## ordered ZrTiGe0.5Si0.5 [P4mm, tetragonal]
r2SCAN results
remark: metallic, and in good metals electrons carry most of the heat
electronic thermal conductivity at 300 K from the Wiedemann–Franz law (PBEsol): 18 W/m-K
Pugh's ratio B/G: 1.73
longitudinal sound velocity: 6.33 km s⁻¹
shear wave velocity: 3.62 km s⁻¹
vm: 4.02 km s⁻¹
θD: 457 K
minimum lattice thermal conductivity: 1.1 W/m-K

## Co3Hf2Zr [Cmmm, orthorhombic]
r2SCAN results
E_f: -0.38 eV atom⁻¹

## Bi2Ge2O7 [C2/m, monoclinic]
r2SCAN results
remark: elastically unstable
theoretical density: 6.91 g/cm^3

## NaTaS2 [P63/mmc]
r2SCAN results
mean Bader atomic volume of sodium: 8.7 Å³
mean Bader atomic volume of tantalum: 13.8 Å³
mean Bader atomic volume of sulfur: 24.1 Å³

## Na2O5Os [Cc, monoclinic]
r2SCAN results
calculated band gap: 1.84 eV

## FeIn2O4 [I41/amd, tetragonal]
r²SCAN+U results
closest Fe–O contact distance: 2.07 Å
closest In–O contact distance: 2.18 Å

## AcCrO6Sb [Cc, monoclinic]
r²SCAN+U results
electron effective mass m*: 15.00 m_0

## GdPtSn [Pnma]
r2SCAN results
largest spin magnetic moment in an atom-centered sphere: 7.08 Bohr magnetons
altermagnetic stabilisation energy, min E_other − min EAM: -4.1 meV per magnetic atom

## BaIn6Mg6 [Immm, orthorhombic]
r2SCAN results
width of the photon-energy range with hyperbolic dispersion: 0.00 eV
average interband ε₂ between 800 and 2500 nm: 63

## C1b MnPtSb
r2SCAN results
shear modulus μ: 35.3 GPa
Young modulus: 96.3 GPa
lateral contraction ratio ν: 0.36
theoretical density: 10.3 g/cm^3
incompressibility K: 118 GPa
AU: 0.38
experimental value: density 10.38 g/cm³ (C1b, slowly cooled from 850 C, ordered)

## C11H11N5O4 [P-1, triclinic]
r²SCAN+rVV10 results
bulk modulus B0: 16 GPa

## Mg2O3V [Immm, orthorhombic]
HSE06 results
calculated smallest direct gap: 3.34 eV